[GGA-PBEsol] hexagonal tungsten carbide, (0001)-plane biaxial strain: +2%: lowest Γ-point phonon frequency excluding acoustic modes (imaginary reported as negative) = 565.6 cm⁻¹, phonon contribution to the basal-plane electrical resistivity at 300 K = 11.41 micro-ohm cm, phonon-limited resistivity along the c axis at 300 K = 16.04 micro-ohm cm, EPC constant λ = 0.165, electron mean free path λ (300 K) = 21.14 nm; vs lab value: unstrained WC (P-6m2): resistivity = 20 μΩ cm (298 K), resistivity = 19.2 μΩ cm (printed as conductivity)
[PET-MAD-S 1.6 (machine-learned potential)] HfNbGe2 (P4/mmm): lowest Γ-point phonon frequency excluding acoustic modes (imaginary reported as negative) = -53.13 cm⁻¹
[PET-OMat-S (machine-learned potential)] PdAgSn2 (P-3m1): lowest Γ-point phonon frequency excluding acoustic modes (imaginary reported as negative) = 72.49 cm⁻¹
[GGA-PBEsol] zinc aluminate spinel (No. 227), at a pressure of 3 GPa: lowest Γ-point phonon frequency excluding acoustic modes (imaginary reported as negative) = 190.5 cm⁻¹, mean phonon thermal conductivity κ_ph at a temperature of 300 K = 30.98 W/(m·K), lattice thermal conductivity (κ_xx + κ_yy + κ_zz)/3 at 300 K with one isotope per element = 31.90 W/(m·K); vs lab value: ZnAl2O4 (Fd-3m) at ambient pressure: thermal conductivity = 27.3 W/(m K) (ceramic, 97.0% dense, xenon flash)